r2SCAN+rVV10 on rescaled rev-vdW-DF2 geometries gives Ir on one Si site 2.7 Å below the Si-terminated hexagonal MoSi2(10-11) surface (remark: the same calculation in rev-vdW-DF2 missed its lab check on pure metals) a substitutional energy of Ir at the Si site (μ_Ir and μ_Si from the pure solids) of 1.27 eV and a segregation energy relative to the equivalent site 4.5 Å below the surface (negative if this site is favored) of -0.66 eV.
r²SCAN predicts that substitutional Y on the Ta site in amorphous Ta50N32O18 (site-averaged) (remark: not checked against measurements; a learned potential made the glass) has an E_sub with μ_Y and μ_Ta set to the bulk elements of -0.27 eV.
r²SCAN predicts that substitutional Y on the W site in amorphous W50Si20N30 (site-averaged) (remark: not checked against measurements; a learned potential made the glass; the glass settled further at some sites) has an E_sub with μ_Y and μ_W set to the bulk elements of -0.52 eV.
BEEF-vdW on rescaled rev-vdW-DF2 geometries gives S in place of one Si atom 5.4 Å below the Sc-terminated ScSi(010) surface (axes c < a < b) (remark: the same calculation in rev-vdW-DF2 missed its lab check on pure metals; run without spin, though it may be magnetic) a formation energy of substitutional S on the Si site relative to H2S(g) − H2(g) and Si(s) of -0.36 eV.
RPBE on rescaled rev-vdW-DF2 geometries gives Mg in place of one Zr atom 4.6 Å below the Si-terminated ZrSi2(021) surface (axes c < a < b) (remark: the same calculation in rev-vdW-DF2 missed its lab check on pure metals) a substitutional energy of Mg at the Zr site (μ_Mg and μ_Zr from the pure solids) of 2.98 eV.
r²SCAN gives substitutional Zn on the W site in amorphous Ni55W45 (site-averaged) (remark: not checked against measurements; a learned potential made the glass; only 1 site gave a value) an E_sub with μ_Zn and μ_W set to the bulk elements of 0.35 eV.
r²SCAN predicts that substitutional Pt on the W site in amorphous Ni55W45 (site-averaged) (remark: not checked against measurements; a learned potential made the glass; only 1 site gave a value) has an E_sub with μ_Pt and μ_W set to the bulk elements of -0.30 eV.
RPBE on r2SCAN geometries gives Ta on Ir's site in amorphous Ir45Ta55 (mean over sites) (remark: not checked against measurements; a learned potential made the glass; only 2 sites gave a value) an E_sub with μ_Ta and μ_Ir set to the bulk elements of 0.90 eV.
r²SCAN gives substitutional Ge on the Ta site in amorphous Ir45Ta55 (site-averaged) (remark: not checked against measurements; a learned potential made the glass; only 2 sites gave a value) an E_sub with μ_Ge and μ_Ta set to the bulk elements of 0.03 eV.
BEEF-vdW on rescaled rev-vdW-DF2 geometries predicts that zirconium incorporated substitutionally at one lattice site 4.0 Å into ferromagnetic cobalt from its (0001) surface (remark: the same calculation in rev-vdW-DF2 missed its lab check on pure metals) has a substitution energy ΔE_sub (Zr source: solid Zr, Co sink: bulk ferromagnetic Co) of 0.34 eV.
RPBE on rescaled rev-vdW-DF2 geometries gives Ni substituting for one Ti atom at a depth of 2.2 Å in Ti(0001) (remark: the same calculation in rev-vdW-DF2 missed its lab check on pure metals; magnetic, but relaxed without spin) an E_sub (Ni replacing Ti, vs. solid Ti and FM solid Ni) of -0.16 eV and a segregation energy relative to the equivalent site 4.5 Å below the surface (negative if this site is favored) of 0.00 eV.
r²SCAN predicts that substitutional Zn on the Ru site in amorphous Ru37Ta37N26 (site-averaged) (remark: not checked against measurements; a learned potential made the glass; only 2 sites gave a value) has an E_sub with μ_Zn and μ_Ru set to the bulk elements of 0.35 eV.
RPBE on r2SCAN geometries gives Ge on Ni's site in amorphous Ni50Zr50 (mean over sites) (remark: not checked against measurements; a learned potential made the glass; only 2 sites gave a value) an E_sub with μ_Ge and μ_Ni set to the bulk elements of -0.43 eV.
r2SCAN+rVV10 on rescaled rev-vdW-DF2 geometries gives Rh substituting for one Nb atom at a depth of 2.2 Å in Nb(110) (remark: the same calculation in rev-vdW-DF2 missed its lab check on pure metals) a substitutional energy of Rh at the Nb site (μ_Rh and μ_Nb from the pure solids) of -0.97 eV and a segregation energy relative to the equivalent site 4.6 Å below the surface (negative if this site is favored) of 0.50 eV.
BEEF-vdW on rescaled rev-vdW-DF2 geometries predicts that hydrogen incorporated substitutionally at one lattice site 3.4 Å into ferromagnetic nickel from its (100) surface (vacancy formation included, H at the side of the vacancy) (remark: the same calculation in rev-vdW-DF2 missed its lab check on pure metals) has a defect formation energy of substitutional H at Ni site, referenced to gaseous ½ H2 and ferromagnetic elemental Ni of 1.52 eV and a segregation energy relative to the equivalent site 5.2 Å below the surface (negative if this site is favored) of 0.04 eV.
RPBE on rescaled rev-vdW-DF2 geometries gives Nb in place of one Si atom 5.1 Å below the Si-terminated PtSi(011) surface (axes b < a < c) (remark: the same calculation in rev-vdW-DF2 missed its lab check on pure metals) a substitutional energy of Nb at the Si site (μ_Nb and μ_Si from the pure solids) of 1.79 eV.
rev-vdW-DF2 predicts that Rh_Ti in Ti5Si3(0001) (Si/Ti-terminated, site depth 5.1 Å) (remark: this method missed its lab check on pure metals) has a substitutional energy of Rh at the Ti site (μ_Rh and μ_Ti from the pure solids) of 0.40 eV.
rev-vdW-DF2 predicts that Ag_Ti defect at a depth of 4.2 Å in Si-terminated C49-TiSi2(021) (a < c < b axis convention) (remark: this method missed its lab check on pure metals; the real surface would probably be partly covered by its own adatoms) has a substitutional energy of Ag at the Ti site (μ_Ag and μ_Ti from the pure solids) of 4.30 eV and a segregation energy relative to the equivalent site 4.5 Å below the surface (negative if this site is favored) of 0.18 eV.
BEEF-vdW on rescaled rev-vdW-DF2 geometries predicts that Mg in place of one Rh atom 2.2 Å below the stepped Rh(211) surface (remark: the same calculation in rev-vdW-DF2 missed its lab check on pure metals) has a substitutional energy of Mg at the Rh site (μ_Mg and μ_Rh from the pure solids) of -1.10 eV and a segregation energy relative to the equivalent site 4.5 Å below the surface (negative if this site is favored) of -0.42 eV.
r²SCAN predicts that Pt on Zr's site in amorphous Ru50Zr50 (mean over sites) (remark: not checked against measurements; a learned potential made the glass; only 1 site gave a value) has an E_sub with μ_Pt and μ_Zr set to the bulk elements of 0.51 eV.
rev-vdW-DF2 gives Pd in place of one Ta atom 0.9 Å below the N-terminated ε-TaN(10-11) surface (remark: this method missed its lab check on pure metals; a host atom moved far off its site) a substitutional energy of Pd at the Ta site (μ_Pd and μ_Ta from the pure solids) of 2.05 eV and a segregation energy relative to the equivalent site 3.3 Å below the surface (negative if this site is favored) of -1.56 eV.
r2SCAN+rVV10 on rescaled rev-vdW-DF2 geometries gives the Rh_Nb defect 3.3 Å beneath the Si-terminated (10-12) surface of NbSi2 (remark: the same calculation in rev-vdW-DF2 missed its lab check on pure metals) a substitutional energy of Rh at the Nb site (μ_Rh and μ_Nb from the pure solids) of 0.61 eV and a segregation energy relative to the equivalent site 4.1 Å below the surface (negative if this site is favored) of -0.38 eV.
r²SCAN gives substitutional La on the Ru site in amorphous Ru50Zr50 (site-averaged) (remark: not checked against measurements; a learned potential made the glass) an E_sub with μ_La and μ_Ru set to the bulk elements of 1.89 eV.
BEEF-vdW on rescaled rev-vdW-DF2 geometries gives the Mg_Ni defect 4.3 Å beneath the Al-terminated (100) surface of NiAl (remark: the same calculation in rev-vdW-DF2 missed its lab check on pure metals; the clean slab may be magnetic) a substitution energy ΔE_sub (Mg source: solid Mg, Ni sink: bulk ferromagnetic Ni) of 2.11 eV.
r²SCAN gives substitutional La on the Ni site in amorphous Ni60Nb40 (site-averaged) (remark: not checked against measurements; a learned potential made the glass; only 2 sites gave a value) an E_sub with μ_La and μ_Ni set to the bulk elements of 2.72 eV.
BEEF-vdW on rescaled rev-vdW-DF2 geometries gives Zn substituting for one Ru atom at a depth of 0.3 Å in Ru(10-11) (remark: the same calculation in rev-vdW-DF2 missed its lab check on pure metals) a substitutional energy of Zn at the Ru site (μ_Zn and μ_Ru from the pure solids) of -0.71 eV and a segregation energy relative to the equivalent site 4.4 Å below the surface (negative if this site is favored) of -1.14 eV.
PBEsol on r2SCAN geometries gives substitutional Nb on the Cu site in amorphous Cu50Ta50 (site-averaged) (remark: not checked against measurements; a learned potential made the glass; only 2 sites gave a value) an E_sub with μ_Nb and μ_Cu set to the bulk elements of 0.60 eV.
RPBE on r2SCAN geometries gives substitutional Au on the Zr site in amorphous Ru50Zr50 (site-averaged) (remark: not checked against measurements; a learned potential made the glass; only 1 site gave a value) an E_sub with μ_Au and μ_Zr set to the bulk elements of 1.08 eV.
RPBE on r2SCAN geometries predicts that substitutional K on the Ni site in amorphous Ni50Ta50 (site-averaged) (remark: not checked against measurements; a learned potential made the glass; only 2 sites gave a value) has an E_sub with μ_K and μ_Ni set to the bulk elements of 6.35 eV.
BEEF-vdW on rescaled rev-vdW-DF2 geometries gives Zn_Si in NiSi(010) (Ni/Si-terminated, site depth 5.0 Å) (b < a < c setting) (remark: the same calculation in rev-vdW-DF2 missed its lab check on pure metals) a substitutional energy of Zn at the Si site (μ_Zn and μ_Si from the pure solids) of 0.67 eV.
PBEsol on r2SCAN geometries gives substitutional Mg on the W site in amorphous W50Si20N30 (site-averaged) (remark: not checked against measurements; a learned potential made the glass) an E_sub with μ_Mg and μ_W set to the bulk elements of 0.20 eV.
rev-vdW-DF2 predicts that Sc in place of one Si atom 0.6 Å below the Co/Si-terminated CoSi(100) surface (remark: this method missed its lab check on pure metals; the clean slab may be magnetic) has a substitutional energy of Sc at the Si site (μ_Sc and μ_Si from the pure solids) of -0.10 eV.